According to DFT (PBEsol), copper on the palladium site in HfCoPdIn (F-43m) (1 in 8) (remark: doubtful: the average over energy may be far from the value at the Fermi level itself, and can even change the other way) has an electron spin polarization in an energy window around E_F of -7.35 %.
According to DFT (r2SCAN), VMo8 (100) (I4/mmm) (9.3 Å film) has a computed E_gap of 0.00 eV.
At the WC level, Sc3RuAg2 (P4/mmm) shows an electronic density of states near the Fermi level (within about 0.4 eV) of 0.733 states/eV per atom.
According to DFT (r2SCAN), neutral antisite copper on the tin sublattice (site 1 of 3) in Ca2AgCu3Sn4 (P-4m2) (30-atom cell) has an average nearest-neighbor outward relaxation at the defect site of -0.090 Å and a greatest distance moved by any host atom of 0.138 Å.
At the DFT (r2SCAN) level, the (11-20) surface of SrMg2Pt (R3m) (13.8 Å film) shows a surface energy of 0.75 J/m².
According to DFT (r2SCAN), neutral antisite magnesium on the copper sublattice (next to 2 Cu and 8 Zn) in MgCu3Zn9 (P-1) (26-atom cell, from the pure elements) has a formation energy E_f of 0.89 eV.
According to DFT (PBEsol), VMo2 (010) (Cmcm) (13.0 Å film) has an E_vac − E_F of 4.61 eV.
At the SOGGA11 level, Mo2S3 (P2_1/m) shows an electronic density of states near the Fermi level (within about 0.4 eV) of 0.411 states/eV per atom.
At the DFT (PBEsol) level, ZrTiPd (P4/nmm) shows an electronic density of states near the Fermi level (within about 0.2 eV) of 0.836 states/eV per atom.
At the DFT (PBEsol) level, a neutral missing chlorine atom in a sheet of HgTeCl (36-atom cell) (remark: doubtful) shows an E_vac − E_F of 4.19 eV.
At the PET-OMat-S (machine-learned potential) level, In8Bi7P (Imm2) shows a highest Γ-point phonon frequency of the simulation cell of 245.9 cm-1 and a mixing energy relative to InBi and InP in the P42/mnm structure of 26.69 meV/atom.
At the DFT (r2SCAN) level, TlCuHfS3 (110) (Cmcm) (7.1 Å film) shows an electron affinity of 3.57 eV.
According to PET-OMAD-S (machine-learned potential), Hf5Ti3C2N4 (P1) has a mean atomic volume of 12.4 Å3/atom.
At the DFT (r2SCAN) level, a neutral missing calcium atom (8-fold site) in Ca3MgAg2 (P4/mmm) (24-atom cell) shows an electronic density of states near the Fermi level (within about 0.4 eV) of 0.669 states/eV per atom.
According to rVV10, an atomically thin sheet of Ca2CdI6 (C2/m) (1 layer) has a cleaving energy of 0.24 J/m².
At the hybrid DFT (HSE06) level, Sc2ZrCo3 (P4/mmm) shows an electronic density of states near the Fermi level (within about 0.2 eV) of 0.323 states/eV per atom, an electron spin polarization in an energy window around E_F of 27.79 % and a maximum spin magnetic moment on a single atom of 1.490 μ_B.